At the PBEsol on HSE06 geometries level, Fe on the Si site (FeSi) in β-Si3N4 (charge -2, spin 2, about Cs symmetry, nucleus: N with 2 Si at 1.66 Å and 1 Fe at 1.97 Å, 1.97 Å from the atom with the most spin) (remark: the sign means little, as η is near 1) shows a C_Q(¹⁴N) of -1.41 MHz.